First-principles data

MACE-MPA-0 (machine-learned potential) run on HfTa2Fe3 (space group P4/mmm) finished: softest optical mode frequency at q = 0 (negative if unstable) = 69.88 cm^-1
Tersoff (force field) run on Ge7Si (space group P-4m2), -1% uniaxial strain along [100] finished: softest optical mode frequency at q = 0 (negative if unstable) = 100.7 cm^-1